Simulation summary

formula, system, functional, remark, atoms-in-molecules (AIM) charge on Ir in the ground state [e], "Bader atomic charge q(Ir) in the core-hole final state, hole charge counted [e]", max–min spread in initial-state Ir 4f7/2 chemical shifts among like atoms [eV]
"Ir(111), with a quarter layer of O in fcc hollows (2×2)", "surface Ir atom (bonded to O and 9 Ir, and to I of the adsorbate; 1.1 Å below the adsorbate-free surface's top heavy atom; one of 3 alike) beside intact adsorbed HfI4, coverage 0.98 per nm²", r²SCAN on r²SCAN+rVV10 geometries, "partly dissociated, with a bond stretched by over 18%; at best metastable, as a reacted form is lower; a bond of the surface opens", 0.21, 0.04, 0.08